Calculated properties

* Si0.5Ge0.5(100), with OH on each dimer's Si and H on its Ge, on alternate sides of the row, reaction O-H* + HfCl4 → O-HfCl3* + HCl (first ligand exchange), 1.22 nm² cell: RPBE//r2SCAN+rVV10 (remark: r2SCAN+rVV10 missed its lab check on barriers; one random arrangement of the alloy) activation barrier from the adsorbed state 0.64 eV, ΔE‡ measured from the infinitely separated reactants 0.68 eV, reverse barrier from the adsorbed products 0.59 eV, Ea,overall incl. desorption (largest energy increase from any state to a later one) 0.68 eV
* amorphous SiO2 with 4.1 OH per nm², reaction O-H* + EtI → O-C2H5* + HI (EtI = iodoethane), 1.45 nm² cell: HSE06-D3(BJ)//r2SCAN+rVV10 (remark: r2SCAN+rVV10 missed its lab check on barriers; one patch of a glass that a learned potential made; the slab has a lower form) Ea from the adsorbed state 2.22 eV, transition-state level, with the zero of energy at the separated reactants 1.34 eV
* Si(100)-2×1 with the dangling bond of every dimer atom saturated by one H, etch step (*Si)2(*SiH)SiF + HF(g) → (*Si)2SiF2 + *SiH2 (HF breaking the Si-Si dimer bond; doped with P; P in place of a subsurface Si, two bonds from the site), periodic slab with a lateral area of 1.18 nm²: RPBE//r2SCAN+rVV10 (remark: r2SCAN+rVV10 missed its lab check on barriers; a state is metallic, and so sensitive to the k-mesh; for very heavy doping, and the dopant's effect is uncertain by about 0.1 eV) energy barrier from the adsorbed reactants to the transition state 1.50 eV, transition-state energy minus the sum of the isolated reactant energies 1.44 eV, reverse barrier 2.25 eV
* bare Ru(0001) surface, etch step CH3Cl(g) → CH3 (on 3 Ru) + Cl (on 3 Ru) (CH3Cl breaking its C-Cl bond), lateral cell area of 1.01 nm²: RPBE//r2SCAN+rVV10 (remark: not checked against measurements) intrinsic activation energy (relative to the adsorbed reactant) 0.96 eV, relative energy of the transition state, with the separated reactants as zero 1.00 eV, reverse barrier 2.44 eV, overall activation energy, taken as the largest climb from any state to a later one 1.00 eV
* non-crystalline Si3N4 with surface concentrations [NH2] = 4.3 nm⁻² and [NH] = 4.3 nm⁻², etch step (*N)3Si(NH2) + HF(g) → (*N)2SiF(NH2) + *NH (HF breaking the Si-N back bond), Si site with initial Si-N bond lengths of 1.73, 1.73, 1.79 and 1.79 Å, cleavage of the 1.79 Å bond, 1.16 nm² surface cell: r2SCAN+rVV10 (remark: this method missed its lab check on barriers; its edge-sharing tetrahedra may be unusually reactive; one patch of a glass that a learned potential made; one site of one small amorphous model; the surface is metastable, as it has a lower form) energy barrier from the adsorbed reactants to the transition state 0.64 eV, transition-state energy minus the sum of the isolated reactant energies -0.12 eV, reverse barrier 1.70 eV
* amorphous HfO2 film surface with an areal OH density of 6.7/nm², reaction [C5H7O2]* + Hf(OtBu)4 → OtBu* + [C5H7O2]Hf(OtBu)3* (Hf(OtBu)4 = tetrakis(tert-butoxo)hafnium) at a full inhibitor layer of acetylacetone (enol) (bound by Hacac + OH* → C5H7O2* + H2O; 3.3 per nm²), lateral cell area: 1.19 nm²: r2SCAN+rVV10 (remark: not checked against measurements; a higher saddle may lie on the way; an unconfirmed saddle; crowded by its periodic images; one patch of a glass that a learned potential made) Ea from the adsorbed state 3.43 eV
* clean Ge(001)-(2×1) surface, reaction Si2H6(g) → Si2H5* + H* (dissociative adsorption) at the two atoms of one dimer (bare Ge and bare Ge), 2.56 nm² slab cell: RPBE//r2SCAN+rVV10 (remark: r2SCAN+rVV10 missed its lab check on barriers) activation barrier from the adsorbed state 0.33 eV, ΔE‡ measured from the infinitely separated reactants 0.72 eV, reverse barrier 1.50 eV, overall reaction barrier, maximum energy rise from any state to a subsequent state 0.72 eV